Computed values

Task: estimate the HISS result for the fluorine-on-oxygen substitutional defect in amorphous indium-gallium-zinc oxide (In:Ga:Zn molar ratio of 1:2:1) (mean over sites, Fermi level at the conduction band minimum, against ½F2 and ½O2) (remark: a learned potential made the glass; not checked against measurements; some of its traps are shallow in r2SCAN, and may ionise in a larger cell).
Answer: formation energy at charge -1 0.11 eV

Q: What does r2SCAN+rVV10 give for a surface Ru atom (bonded to 9 Ru, and to N of the adsorbate; 0.1 Å above the adsorbate-free surface's top heavy atom) beside intact adsorbed SiMe3(NMe2) on bare Ru(0001) (coverage 0.99 per nm²)?
A: The shortest Ru–Ru bond length is 2.65 Å, the length of the longest ruthenium–ruthenium bond is 2.74 Å and the Ru(surface)-N(adsorbate) bond distance is 2.35 Å.